Computed values

We ran TM on γ-Si3N4 (Fd-3m) and found that its median optical transition energy is 10.26 eV. We ran DFT-r2SCAN on pyrochlore bismuth stannate (#227) (-1% [110] uniaxial strain) and found that its median optical transition energy is 6.595 eV, its E(ε) − E(0) is 0.948 meV atom⁻¹ and its σ (uniaxial, tension positive) is -2.107 GPa. When chalcopyrite silver gallium selenide (sheared by +3.38% between the [001] and [110] axes) is calculated with DFT-r2SCAN, the median optical transition energy is 4.828 eV, the E(ε) − E(0) is 1.895 meV atom⁻¹ and the shear stress σs is 0.738 GPa. When MgZnBiSbN4 (#7) is calculated with DSH, the median optical transition energy is 5.577 eV. When Ca2MgMoO6 (#12) is calculated with DFT-PBEsol (remark: doubtful), the median optical transition energy is 7.125 eV and the harmonic mean of the directional hole effective masses is 2.173 m₀. We ran rev-vdW-DF2 on TaReTe4 (#59) and found that its median optical transition energy is 2.974 eV. We ran r2SCAN+rVV10 on Ag2HfBr5I (I4mm) and found that its median optical transition energy is 6.837 eV. When potassium oxide (K2O) (#62) is calculated with HSE06+BSE, the median optical transition energy is 5.642 eV. When Mg2ZrTiO6 (#146) (+3% (11-20) biaxial strain, out-of-plane dimension fixed) is calculated with DFT-PBEsol, the median optical transition energy is 6.786 eV, the E(ε) − E(0) is 20.59 meV atom⁻¹ and the mean in-plane stress (negative in compression) is 9.886 GPa. When Ag2HgSnS2Se2 (#5) is calculated with r2SCAN+D3(BJ) (remark: doubtful), the median optical transition energy is 3.252 eV. We ran DFT-r2SCAN on chalcopyrite CuBSe2 (#122) (biaxial ε∥ = -4.5%, (001) plane) and found that its median optical transition energy is 5.049 eV, its E(ε) − E(0) is 34.98 meV atom⁻¹ and its mean in-plane stress (negative in compression) is -7.791 GPa. We ran mTASK on InAl3BAs5 (R3m) and found that its median optical transition energy is 5.657 eV.